DFT results

Compound & Case & Functional & Remark & Core-level Zn 2p binding-energy shift (relative to its element's mean in the defect-free film) [eV] \\
\hline
a-In-Zn-O (cation ratio In:Zn = 1:2) & Zn atom (with a share of the trapped electrons; neighbours O at 2.03, 2.09 and 2.11 Å; nearest metal Zn at 2.42 Å; 4.84 Å from the defect) at an O vacancy holding one H (charge -1; as H on metal; the missing O was bonded to 3 In and 2 Zn; nearest metals In at 1.8 Å, Zn at 2.1 Å, In at 2.3 Å, In at 2.8 Å and Zn at 2.9 Å) & r2SCAN ΔSCF & not checked against measurements; a learned potential made the glass; it may ionize in a larger cell; metals trap two of the electrons, and in HSE06 such forms are almost never as stable as charge +1; without the cell's charged background, about 0.2 eV higher per unit of positive charge & 0.08 \\